Task: estimate the DD-PBE0 on HSE06 geometries result for a substitutional Fe impurity at the Sn site in rutile stannic oxide (charge 0, spin 2, about D2h symmetry, nucleus: Sn with 6 O at 2.05 to 2.12 Å, 3.7 Å from the atom with the most spin, mean of 4 alike) (remark: the isotropic part lacks core polarization).
Answer: a_iso(¹¹⁹Sn) -26.0 MHz and A_dip(¹¹⁹Sn) (A∥ = A_iso + 2A_dip) -0.86 MHz